[DFT (r2SCAN)] amorphous InGaZnO4 with a low mass density of 5.24 g cm⁻³, 11 O atoms (those within 4 Å of the defect) at interstitial H (charge -1; as H on metal; nearest metals Zn at 1.6 Å, Zn at 2.6 Å, Ga at 2.7 Å, Zn at 3.1 Å and In at 3.1 Å) (remark: not checked against measurements; a learned potential made the glass; usually not the lowest form at this charge; without the cell's charged background, about 0.2 eV higher per unit of positive charge): site-averaged initial-state O 1s CLBE shift relative to the same sites without the defect = -0.14 eV